Computed values

With PBEsol+SOC, we obtain for AuAlF6 (space group R-3) (on the lattice of CuAlF6) (remark: doubtful: a missing or small moment may come from starting with too little spin, or none) an average DOS within approximately ±0.2 eV of the Fermi level of 1.328 states/eV per atom. Calculations on orthorhombic CaCuZn (space group Imma) with r²SCAN yield a cell volume per atom of 18.3 A^3/atom. Calculations on cubic NaAg3SnSe4 (space group P-43m) with GGA-PBEsol (remark: without LO-TO splitting) yield a highest Γ-point phonon frequency of 224 cm⁻¹. With GGA-PBEsol, we obtain for stannite Cu2HgSnTe4 a wavenumber of the lowest-lying optical phonon at the Brillouin zone centre (negative if imaginary) of 36.17 cm⁻¹. Calculations on cubic Ni2CuAl (space group Fm-3m) with r²SCAN yield a cell volume per atom of 11.3 A^3/atom. With PBEsol+D4, we obtain for tetragonal RbKMgH4 (space group I4mm) a VRH shear modulus G of 16.99 GPa, an aggregate Young's modulus Y (VRH) of 41.02 GPa, an elastic stiffness constant C11 of 50.09 GPa, an elastic stiffness constant C12 of 14.11 GPa and an elastic stiffness constant C13 of 10.42 GPa. With LDA, we obtain for orthorhombic ScSeCl (space group Pmmn) a compression modulus of 35 GPa. With LDA (VWN), we obtain for rhombohedral RbK2Cu3AsP (space group R3m) a computed band gap E_g of 1.24 eV. Calculations on orthorhombic TaTiN2 (space group Cmc2_1) (same cell size and shape as TaWN2) with r2SCAN+SOC yield an average DOS within approximately ±0.2 eV of the Fermi level of 0.645 states/eV per atom. Calculations on orthorhombic La2S2Te (space group Immm) with optB88-vdW yield an E_f of -2.10 eV/atom. With TASK, we obtain for RbZnBi (space group P-6m2) an average DOS within approximately ±0.2 eV of the Fermi level of 0.043 states/eV per atom. Calculations on monoclinic GaY2BP4 (space group Pm) (same cell size and shape as GaIn2BP4) with HSE yield a computed band gap E_g of 0.62 eV. Calculations on GaAlB2N4 (space group Amm2) (+1.6% biaxial strain in the (001) plane, other dimensions held) with DD-PBE0 yield a computed band gap E_g of 4.66 eV. With GGA-PBEsol, we obtain for HfNiSi (space group I4/mmm) a basal-plane ρλ of 14.09 10⁻¹⁶ Ω m², a (ρλ)_c of 7.762 10⁻¹⁶ Ω m², a polycrystalline Poisson's ratio ν (Hill average) of 0.254, a longitudinal sound velocity v_l (polycrystalline) of 5.603 km s⁻¹, a transverse elastic wave velocity in the polycrystal of 3.216 km s⁻¹ and a θ_D from elastic constants of 436.7 K. Calculations on RbCd4P2As (space group R-3m) (+0.5% biaxial strain in the (0001) plane) with r2SCANh yield a computed band gap E_g of 0.69 eV. Calculations on orthorhombic Si7C (space group Pmm2) (uniaxially strained by +1.2% along [010]) with r²SCAN yield an energy relative to the unstrained structure of 1.587 meV/atom and an axial stress under uniaxial loading (tensile positive) of 2.354 GPa. With r²SCAN, we obtain for monoclinic AlIn2Se2O2 (space group C2/m) an E_f of -1.23 eV/atom. Calculations on BaSrPb4Te6 (space group C2/m) (-1.2% uniaxial strain along [010]) with GGA-PBEsol (remark: doubtful) yield an ε_∞ (isotropic average) of 15.83 and a mean long-wavelength refractive index of 3.978. With r2SCAN+SOC, we obtain for trigonal BaSrPd2Ga2 (space group P-3m1) an average DOS within approximately ±0.2 eV of the Fermi level of 0.638 states/eV per atom. Calculations on FeAu3 (space group I4/mmm) with GGA-PBEsol (remark: without LO-TO splitting) yield a highest Γ-point phonon frequency of 176 cm⁻¹. With optPBE-vdW, we obtain for rhombohedral MgZnSe2 (space group R3m) ((0001)-plane biaxial strain: -1.5%) an energy relative to the unstrained structure of 3.631 meV/atom and a half-trace of the in-plane stress tensor (compression negative) of -1.502 GPa. With GGA-PBEsol, we obtain for tetragonal Hf3ZrPd2 (space group P4mm) (remark: without LO-TO splitting) a highest Γ-point phonon frequency of 202 cm⁻¹. Calculations on trigonal Hg6S3SeTe2 (space group P3m1) with PET-OMAD-S (machine-learned potential) yield a compression modulus of 48 GPa. With r2SCAN+SOC, we obtain for trigonal WV5N3 (space group P3m1) a cell volume per atom of 10.7 A^3/atom. With DD-RSH-CAM, we obtain for delafossite AgAlO2 (space group R-3m) ((0001)-plane biaxial strain: +1%) a computed minimum direct energy gap of 5.159 eV. With GGA-PBEsol, we obtain for Zn4SSe3 (space group P3m1) (at 6 GPa) (remark: without LO-TO splitting) a highest Γ-point phonon frequency of 346 cm⁻¹. Calculations on triclinic CoAgGaSe2S (space group P1) with LDA (remark: not the ground state; doubtful: it includes the strain energy of another functional's geometry) yield an E_f of -0.19 eV/atom. Calculations on tetragonal CaYTiPt2 (space group I-4m2) with r2SCAN+SOC yield an E_f of -0.83 eV/atom. Calculations on α-FeSi2 (uniaxially strained by +2% along [001]) with r²SCAN (remark: without LO-TO splitting) yield a highest Γ-point phonon frequency of 523 cm⁻¹. With PET-MAD-S 1.6 (machine-learned potential), we obtain for rhombohedral CsKGaInCl6 (space group R3) a wavenumber of the lowest-lying optical phonon at the Brillouin zone centre (negative if imaginary) of 29.70 cm⁻¹. Calculations on orthorhombic TaMo5 (space group Cmmm) with HSE yield a computed band gap E_g of 0.00 eV. With GGA-PBEsol, we obtain for tetragonal RbNa2CuSe2 (space group I4mm) (remark: doubtful: the cell is unstable against strain in DFT) an elastic stiffness constant C11 of 32.70 GPa, an elastic stiffness constant C12 of 8.62 GPa, an elastic stiffness constant C13 of 19.34 GPa, an elastic stiffness constant C33 of 48.43 GPa and an elastic stiffness constant C44 of -8.42 GPa.